{"compound": "CH3C-covered Al-terminated θ-CuAl2(001)", "system": "1.46 nm² cell", "method": "optB88-vdW//rev-vdW-DF2", "remark": "not checked against measurements; the surface itself rearranges; lies above a mixture of thinner and denser layers in rev-vdW-DF2", "average formation energy per adsorbate with respect to CH4 and H2 gases, 4.1 adsorbates/nm² [eV]": 1.29, "average formation energy per adsorbate with respect to CH4 and H2 gases, 6.2 adsorbates/nm² [eV]": 1.44}
{"compound": "adlayer of NiCp on Ni-terminated δ-Ni2Si(100) (axes b < a < c)", "system": "1.05 nm² cell", "method": "rev-vdW-DF2", "remark": "not checked against measurements", "average formation energy per adsorbed species at 1.0 per square nanometre, referred to solid nickel and the gases CH4 and H2 [eV]": 4.21, "average formation energy per adsorbed species at 1.9 per square nanometre, referred to solid nickel and the gases CH4 and H2 [eV]": 4.23, "average formation energy per adsorbed species at 3.8 per square nanometre, referred to solid nickel and the gases CH4 and H2 [eV]": 4.98}
{"compound": "acetylacetonate (acac) adlayer on Mo(111)", "system": "1.2 nm² cell, acac: acetylacetonate", "method": "RPBE//rev-vdW-DF2", "remark": "not checked against measurements", "mean formation energy per adsorbate at 0.8 per nm², referenced to CH4(g), H2O(g) and H2(g) [eV]": 4.97, "mean formation energy per adsorbate at 1.7 per nm², referenced to CH4(g), H2O(g) and H2(g) [eV]": 4.94, "mean formation energy per adsorbate at 2.5 per nm², referenced to CH4(g), H2O(g) and H2(g) [eV]": 5.11, "mean formation energy per adsorbate at 3.3 per nm², referenced to CH4(g), H2O(g) and H2(g) [eV]": 5.74, "mean formation energy per adsorbate at 4.2 per nm², referenced to CH4(g), H2O(g) and H2(g) [eV]": 6.18}
{"compound": "an adlayer of atomic N on Rh(211)", "system": "1.07 nm² cell", "method": "r²SCAN+rVV10//rev-vdW-DF2", "remark": "the surface itself rearranges; lies above a mixture of thinner and denser layers in rev-vdW-DF2; the slab's lower magnetic state isn't used", "E_f per adsorbate at 11.2 nm⁻² (average, referenced to N2(g)) [eV]": 0.08}
{"compound": "SiCl* on Ru/Si-terminated RuSi(110) (CsCl-type)", "system": "0.97 nm² cell", "method": "rev-vdW-DF2", "remark": "not checked against measurements", "mean formation energy per adsorbate at 1.0 per nm², referenced to SiH4(g), HCl(g) and H2(g) [eV]": -1.56, "mean formation energy per adsorbate at 3.1 per nm², referenced to SiH4(g), HCl(g) and H2(g) [eV]": -1.56, "mean formation energy per adsorbate at 4.1 per nm², referenced to SiH4(g), HCl(g) and H2(g) [eV]": -1.55, "mean formation energy per adsorbate at 5.1 per nm², referenced to SiH4(g), HCl(g) and H2(g) [eV]": -1.53, "mean formation energy per adsorbate at 6.2 per nm², referenced to SiH4(g), HCl(g) and H2(g) [eV]": -1.51, "mean formation energy per adsorbate at 7.2 per nm², referenced to SiH4(g), HCl(g) and H2(g) [eV]": -1.47}
{"compound": "N(CH3)2-covered Si-terminated C54-TiSi2(111)", "system": "1.36 nm² cell", "method": "r²SCAN+rVV10//rev-vdW-DF2", "remark": "not checked against measurements; the surface itself rearranges", "mean formation energy per adsorbate at 5.9 per nm², referenced to CH4(g), NH3(g) and H2(g) [eV]": 1.77}
{"compound": "adlayer of EtCp on Al/Ir-terminated IrAl(110)", "system": "1.02 nm² cell", "method": "RPBE//rev-vdW-DF2", "remark": "not checked against measurements", "average formation energy per adsorbate with respect to CH4 and H2 gases, 1.0 adsorbates/nm² [eV]": 7.95, "average formation energy per adsorbate with respect to CH4 and H2 gases, 2.0 adsorbates/nm² [eV]": 7.97, "average formation energy per adsorbate with respect to CH4 and H2 gases, 2.9 adsorbates/nm² [eV]": 8.46, "average formation energy per adsorbate with respect to CH4 and H2 gases, 3.9 adsorbates/nm² [eV]": 8.73}
{"compound": "an adlayer of NH on Cu(111)", "system": "0.9 nm² cell", "method": "r²SCAN+rVV10//rev-vdW-DF2", "remark": "at best metastable in rev-vdW-DF2", "average formation energy per adsorbate with respect to NH3 and H2 gases, 15.5 adsorbates/nm² [eV]": 2.21}